- CeScSi (space group I4/mmm): SevenNet-0 (machine-learned potential) lowest optical phonon frequency at Γ (imaginary shown as negative) 61.26 1/cm
- B6GaIn2 (space group R-3m): HSE06 lowest optical phonon frequency at Γ (imaginary shown as negative) -44.09 1/cm
- MgTe (space group R3m), +0.5% biaxial strain in the (0001) plane: r2SCAN lowest optical phonon frequency at Γ (imaginary shown as negative) 37.96 1/cm, lattice thermal conductivity at 300 K, averaged over x, y and z 14.78 W m⁻¹ K⁻¹, lattice thermal conductivity perpendicular to the c axis at 300 K 14.93 W m⁻¹ K⁻¹, κ_ph ∥ c at 300 K 14.48 W m⁻¹ K⁻¹, orientation-averaged phonon thermal conductivity at 300 K for isotopically pure material 15.69 W m⁻¹ K⁻¹
- Ga2In2As2PSb (space group P2): LDA lowest optical phonon frequency at Γ (imaginary shown as negative) 50.98 1/cm
- Cl4O2Rb2Ru (space group I4/mmm): r2SCAN (remark: doubtful: two programs disagree under PBEsol) lowest optical phonon frequency at Γ (imaginary shown as negative) -128.4 1/cm
- Nb3Ru (space group Fm-3m): HISS lowest optical phonon frequency at Γ (imaginary shown as negative) 202.4 1/cm
- CuNi2Pt2Ru3 (space group Fmmm): r2SCAN lowest optical phonon frequency at Γ (imaginary shown as negative) 54.59 1/cm
- kesterite AgCuS4SnZn: PET-OMAD-S (machine-learned potential) lowest optical phonon frequency at Γ (imaginary shown as negative) 54.18 1/cm
- AgSe3SrY (space group Cmcm): MACE-MPA-0 (machine-learned potential) lowest optical phonon frequency at Γ (imaginary shown as negative) 40.95 1/cm
- alpha-SrSiO3 (space group C2/c), +0.8% biaxial strain in the (100) plane: r2SCAN lowest optical phonon frequency at Γ (imaginary shown as negative) 87.48 1/cm
- NbVFe (space group Imma), +2.4% biaxial strain in the (010) plane: PBEsol lowest optical phonon frequency at Γ (imaginary shown as negative) 113.8 1/cm
- AlHf2N MAX phase: HSE06 lowest optical phonon frequency at Γ (imaginary shown as negative) 61.15 1/cm